1. ruthenium (Ru) in P6_3/mmc, interstitial-substitutional H-S pair (S on the Ru site), supercell: 96 sites, separation: 2.17 Å, shared host neighbors: none, Ru neighbors of H: 3: PBEsol on rescaled r²SCAN geometries (remark: not checked against measurements) binding energy (positive if they attract) -0.015 eV